First-principles data

We ran r2SCAN meta-GGA on cubic FeCoOsSi (space group No. 216) and found that its computed band gap is 0.00 eV.